Computed values

## MgSnF₆ (space group Fm3̄m, #225)
PET-MAD-S 1.6+D3(BJ) (machine-learned potential) results
remark: without LO-TO splitting
highest-frequency Γ mode without LO–TO splitting: 669 cm^-1

## MoAu5 (space group P2/m)
EAM (force field) results
volume per atom: 17.1 Å³ per atom

## HgBeZnTe₃ (space group P3m1, #156)
PET-MAD-S 1.6 (machine-learned potential) results
wavenumber of the lowest-lying optical phonon at the Brillouin zone centre (negative if imaginary): 29.28 cm^-1
orientation-averaged phonon thermal conductivity at 300 K: 2.836 W/(m K)
lattice contribution to the thermal conductivity normal to the c axis at 300 K: 3.466 W/(m K)
c-axis component of the lattice thermal conductivity tensor at 300 K: 1.577 W/(m K)
direction-averaged lattice contribution to the thermal conductivity at 300 K with every element isotopically pure: 2.907 W/(m K)

## TiAuGa (space group F4̄3m, #216), on the lattice of HfAuGa
HSE results
computed minimum direct band gap: 1.241 eV

## Sr₃Ti₂ZrO₉ (space group P3̄m1, #164), -1.2% biaxial strain in the (0001) plane
HSE03 results
computed band gap E_g: 3.45 eV

## SrK₂SiS₃Se (space group P1, #1)
r²SCAN results
volume per atom: 26.7 Å³ per atom

## YRuIr (space group Imma, #74), +1.5% biaxial strain in the (001) plane
r²SCAN results
largest Ir–ligand distance in the first coordination shell: 2.742 Å
ε_zz (z normal to the (001) plane): -1.873 %

## Mg₂ZnAl₆ (space group C2/m, #12)
r2SCAN+SOC results
average DOS within approximately ±0.2 eV of the Fermi level: 0.325 states/eV per atom

## MoRh₆Ga (space group P4/mmm, #123)
r²SCAN results
volume per atom: 13.9 Å³ per atom

## ordered In₀.₇₅Ga₀.₂₅As₀.₇₅P₀.₂₅ (space group R3m, #160)
HSE results
computed minimum direct band gap: 0.411 eV

## Sc₂RhPd (space group P4/mmm, #123)
HSE results
ΔH_f: -1.15 eV per atom

## La₂GaSi₂Ge (space group P6̄m2, #187)
GGA-PBEsol results
computed band gap E_g: 0.00 eV

## PdNiF₆ (space group R3̄, #148)
LDA+U results
magnetization M: 0.25 Bohr magnetons per atom
experiment: saturation moment per atom 0.177 μB (LiSbF6 type, 4.2 K, magnetization vs 1/H)

## Ge₂N₂O (space group Cmc2₁, #36), +1.6% biaxial strain in the (001) plane, other dimensions held
HSE results
computed band gap E_g: 4.28 eV

## TaNiSb (space group P6₃/mmc, #194)
HSE results
computed band gap E_g: 0.00 eV

## SnSe (space group P6₃mc, #186)
r2SCAN+rVV10 results
remark: without LO-TO splitting
highest-frequency Γ mode without LO–TO splitting: 209 cm^-1